First-principles data

crystal, functional, result
O/Os(0001) at -1% strain, "HSE06 (our DFT code, free layers: 2, layers: 4, vacuum ang: 18)", energy of adsorption of oxygen at 1/4 ML surface coverage -2.69 eV; oxygen adsorption energy for the coverage step from 1/4 to 1/2 ML -2.08 eV; work function change at 1/4 ML 0.02 eV
O/Ac(111) at +2% strain, PET-MAD (a learned potential), energy of adsorption of oxygen at 1/4 ML surface coverage -6.85 eV; oxygen adsorption energy for the coverage step from 1/4 to 1/2 ML -6.49 eV; differential adsorption energy of oxygen on going from 1/2 to 1 monolayer -6.61 eV; perpendicular stretch frequency ν⊥ of O adatoms at 1/4 ML 275 cm^-1
O* on the Au(111)-supported Pt monolayer with +2% applied strain, the mean of r²SCAN and BEEF-vdW, energy of adsorption of oxygen at 1/4 ML surface coverage -1.73 eV; oxygen adsorption energy for the coverage step from 1/4 to 1/2 ML -1.19 eV; differential adsorption energy of oxygen on going from 1/2 to 1 monolayer 0.0966 eV; work function change at 1/4 ML -0.02 eV; perpendicular stretch frequency ν⊥ of O adatoms at 1/4 ML 348 cm^-1; ΔE for exchanging the top two layers in the presence of oxygen 0.40 eV/atom
O on Al–Ag–Al(111) under -0.5% strain, the mean of r²SCAN and BEEF-vdW, energy of adsorption of oxygen at 1/4 ML surface coverage -4.41 eV; oxygen adsorption energy for the coverage step from 1/4 to 1/2 ML -4.79 eV; differential adsorption energy of oxygen on going from 1/2 to 1 monolayer -5.29 eV; work function change at 1/4 ML 0.01 eV; perpendicular stretch frequency ν⊥ of O adatoms at 1/4 ML 396 cm^-1; ΔE for exchanging the top two layers in the presence of oxygen 2.2 eV/atom
oxygen on Ag(111) at +3% strain, PET-MAD (a learned potential), energy of adsorption of oxygen at 1/4 ML surface coverage -1.59 eV; oxygen adsorption energy for the coverage step from 1/4 to 1/2 ML -0.426 eV; differential adsorption energy of oxygen on going from 1/2 to 1 monolayer 0.926 eV; perpendicular stretch frequency ν⊥ of O adatoms at 1/4 ML 329 cm^-1
O* on the Re(0001)-supported Al monolayer with +0.8% applied strain, PET-MAD (a learned potential), energy of adsorption of oxygen at 1/4 ML surface coverage -5.50 eV; oxygen adsorption energy for the coverage step from 1/4 to 1/2 ML -5.21 eV; differential adsorption energy of oxygen on going from 1/2 to 1 monolayer -6.18 eV; perpendicular stretch frequency ν⊥ of O adatoms at 1/4 ML 374 cm^-1
O on V–Ni–V(110) under -4.9% strain, PET-MAD (a learned potential), energy of adsorption of oxygen at 1/4 ML surface coverage -5.99 eV; oxygen adsorption energy for the coverage step from 1/4 to 1/2 ML -5.42 eV; differential adsorption energy of oxygen on going from 1/2 to 1 monolayer -4.07 eV; perpendicular stretch frequency ν⊥ of O adatoms at 1/4 ML 513 cm^-1
O/V(1 ML)/Ir/Os(0001) (ε = -4%), PET-MAD (a learned potential), energy of adsorption of oxygen at 1/4 ML surface coverage -6.29 eV; oxygen adsorption energy for the coverage step from 1/4 to 1/2 ML -6.09 eV; differential adsorption energy of oxygen on going from 1/2 to 1 monolayer -4.96 eV; perpendicular stretch frequency ν⊥ of O adatoms at 1/4 ML 541 cm^-1
O* on Tc(0001), "r²SCAN (our DFT code, free layers: 2, k points: 12, layers: 6, vacuum ang: 18)", energy of adsorption of oxygen at 1/4 ML surface coverage -3.90 eV; oxygen adsorption energy for the coverage step from 1/4 to 1/2 ML -3.62 eV; work function change at 1/4 ML 0.30 eV; perpendicular stretch frequency ν⊥ of O adatoms at 1/4 ML 527 cm^-1
oxygen on a monolayer of Al on Al on V(110) at -0.6% strain, PET-MAD (a learned potential), energy of adsorption of oxygen at 1/4 ML surface coverage -5.46 eV; oxygen adsorption energy for the coverage step from 1/4 to 1/2 ML -5.17 eV; differential adsorption energy of oxygen on going from 1/2 to 1 monolayer -5.55 eV; perpendicular stretch frequency ν⊥ of O adatoms at 1/4 ML 464 cm^-1
O* on Be(0001), "BEEF-vdW (VASP, free layers: 2, k points: 12, layers: 4)", energy of adsorption of oxygen at 1/4 ML surface coverage -3.84 eV; oxygen adsorption energy for the coverage step from 1/4 to 1/2 ML -3.54 eV; differential adsorption energy of oxygen on going from 1/2 to 1 monolayer -1.18 eV; work function change at 1/4 ML 0.30 eV; perpendicular stretch frequency ν⊥ of O adatoms at 1/4 ML 473 cm^-1
O/Zn(1 ML)/Os/Re(0001) (ε = +3%), PET-MAD (a learned potential), energy of adsorption of oxygen at 1/4 ML surface coverage -3.66 eV; oxygen adsorption energy for the coverage step from 1/4 to 1/2 ML -3.37 eV; differential adsorption energy of oxygen on going from 1/2 to 1 monolayer -1.33 eV; perpendicular stretch frequency ν⊥ of O adatoms at 1/4 ML 349 cm^-1
O* on the Os(0001)-supported Pt monolayer with +8% applied strain, PET-MAD (a learned potential), energy of adsorption of oxygen at 1/4 ML surface coverage -2.26 eV; oxygen adsorption energy for the coverage step from 1/4 to 1/2 ML -1.72 eV; differential adsorption energy of oxygen on going from 1/2 to 1 monolayer -0.696 eV; perpendicular stretch frequency ν⊥ of O adatoms at 1/4 ML 355 cm^-1
O/Zn(0001) at +9% strain, PET-MAD (a learned potential), energy of adsorption of oxygen at 1/4 ML surface coverage -3.40 eV; oxygen adsorption energy for the coverage step from 1/4 to 1/2 ML -3.20 eV; differential adsorption energy of oxygen on going from 1/2 to 1 monolayer -1.03 eV; perpendicular stretch frequency ν⊥ of O adatoms at 1/4 ML 284 cm^-1
chemisorbed oxygen on W/Ta(110) capped with one monolayer of Ta, "BEEF-vdW (Quantum ESPRESSO, free layers: 2, layers: 4, spin orbit: False)", energy of adsorption of oxygen at 1/4 ML surface coverage -4.92 eV; work function change at 1/4 ML -0.03 eV
O* on Mo(110), "r²SCAN (VASP, four layers)", energy of adsorption of oxygen at 1/4 ML surface coverage -4.44 eV; oxygen adsorption energy for the coverage step from 1/4 to 1/2 ML -4.14 eV; work function change at 1/4 ML -0.02 eV; perpendicular stretch frequency ν⊥ of O adatoms at 1/4 ML 488 cm^-1
O on Al–Zn–Al(111) under +2% strain, the mean of r²SCAN and BEEF-vdW, energy of adsorption of oxygen at 1/4 ML surface coverage -4.62 eV; work function change at 1/4 ML 0.12 eV; ΔE for exchanging the top two layers in the presence of oxygen 1.0 eV/atom
oxygen on a monolayer of Ta on W on Mo(110) at +2% strain, r²SCAN (our DFT code), energy of adsorption of oxygen at 1/4 ML surface coverage -5.18 eV; work function change at 1/4 ML -0.28 eV
O* on V(110), "r²SCAN (our DFT code, four layers)", energy of adsorption of oxygen at 1/4 ML surface coverage -5.44 eV; work function change at 1/4 ML -0.28 eV
O* on the Ru(0001)-supported Re monolayer with -1% applied strain, HSE06 (our DFT code), energy of adsorption of oxygen at 1/4 ML surface coverage -3.36 eV; oxygen adsorption energy for the coverage step from 1/4 to 1/2 ML -3.25 eV; work function change at 1/4 ML 0.06 eV
oxygen on W(110), BEEF-vdW (VASP), energy of adsorption of oxygen at 1/4 ML surface coverage -4.05 eV; oxygen adsorption energy for the coverage step from 1/4 to 1/2 ML -3.91 eV; differential adsorption energy of oxygen on going from 1/2 to 1 monolayer -3.39 eV; work function change at 1/4 ML 0.10 eV; perpendicular stretch frequency ν⊥ of O adatoms at 1/4 ML 505 cm^-1
oxygen on a monolayer of Rh on Re(0001), PET-MAD (a learned potential), energy of adsorption of oxygen at 1/4 ML surface coverage -2.68 eV; oxygen adsorption energy for the coverage step from 1/4 to 1/2 ML -2.13 eV; differential adsorption energy of oxygen on going from 1/2 to 1 monolayer -1.08 eV; perpendicular stretch frequency ν⊥ of O adatoms at 1/4 ML 441 cm^-1
O* on the Pt(111)-supported Mg monolayer with +8.2% applied strain, PET-MAD (a learned potential), energy of adsorption of oxygen at 1/4 ML surface coverage -5.30 eV; oxygen adsorption energy for the coverage step from 1/4 to 1/2 ML -4.96 eV; differential adsorption energy of oxygen on going from 1/2 to 1 monolayer -3.73 eV; perpendicular stretch frequency ν⊥ of O adatoms at 1/4 ML 399 cm^-1
oxygen on a monolayer of Mo on Pt(111) at -2.5% strain, r²SCAN (VASP), energy of adsorption of oxygen at 1/4 ML surface coverage -4.15 eV; oxygen adsorption energy for the coverage step from 1/4 to 1/2 ML -4.15 eV